DFT results

Formula, Method, Remark, "ΔE_seg (reference: most stable solute site in bulk Al, negative = segregation favored) [eV]"
GB diffusion of Mg in the Σ5 (310)[001] symmetric tilt GB of fcc Al, DFT (PBEsol), the same calculation in r2SCAN missed its lab check, -0.49